{"formula": "zinc monoxide", "case": "defect pair of an interstitial H atom and a Sn-on-Zn substitution, total magnetization (μB): 0 for q = +3, 1 for q = +2, metastable minimum for q = +3", "xc": "hybrid DFT (HSE06)", "remark": "one charge is never the lowest (negative U); the pair isn't bound at some charges; one vibration describes it poorly; from an extrapolated curve; such values missed their lab check", "Huang Rhys factor (charge +2, from the geometry of charge +3)": 17}
{"formula": "elemental silicon", "case": "defect pair of a Te substitutional and a Sb substitutional, spin-polarized, total moment 1 μB at charge state +2 and 0 μB at charge state +1", "xc": "HISS", "remark": "it has rearranged away from the named sites; the pair isn't bound at some charges; one vibration describes it poorly; such values missed their lab check", "Huang Rhys factor (charge +2, from the geometry of charge +1)": 72, "effective phonon energy (charge +2, along the +2/+1 configuration coordinate) [meV]": 8, "Huang Rhys factor (charge +1, from the geometry of charge +2)": 33, "effective phonon energy (charge +1, along the +2/+1 configuration coordinate) [meV]": 10}
{"formula": "hafnium(IV) oxide", "sg": "Pca2_1", "case": "C-on-O substitution, O site with Hf coordination number 3 and average bond distance 2.10 Å, supercell moment 0 μB for charge 0, 1 μB for charge -1, metastable atomic arrangement for charge -1", "xc": "DFT (r2SCAN)", "remark": "a lower electronic state was found; one vibration describes it poorly; such values missed their lab check", "Huang Rhys factor (charge 0, from the geometry of charge -1)": 23, "effective phonon energy (charge 0, along the 0/-1 configuration coordinate) [meV]": 42, "effective phonon energy (charge -1, along the 0/-1 configuration coordinate) [meV]": 33, "emission width at 0 K (hole capture at charge -1) [eV]": 0.39}
{"formula": "α-quartz silicon(IV) oxide", "sg": "P3_221", "case": "defect pair of a P-on-Si substitution and a C-on-O substitution, total magnetization (μB): 1 for q = +2, 2 for q = +1, metastable minimum for q = +1", "xc": "DFT (r2SCAN)", "remark": "one charge is never the lowest (negative U); it has rearranged away from the named sites; a lower electronic state was found; the pair isn't bound at some charges; one vibration describes it poorly; such values missed their lab check", "Huang Rhys factor (charge +2, from the geometry of charge +1)": 69, "effective phonon energy (charge +2, along the +2/+1 configuration coordinate) [meV]": 23, "Huang Rhys factor (charge +1, from the geometry of charge +2)": 150, "effective phonon energy (charge +1, along the +2/+1 configuration coordinate) [meV]": 16}